rev-vdW-DF2 predicts that a parallel bilayer of CdI2-type CaCl2 on InSe in AbbA CaB stacking (sites lettered from the bottom, anions in capitals, strained to a common lattice) (remark: not checked against measurements) has a potential step (top vacuum minus bottom vacuum) of 53.5 mV, a rigid-layer shear mode frequency of 18.7 cm-1 and a rigid-layer LBM frequency of 31.0 cm-1.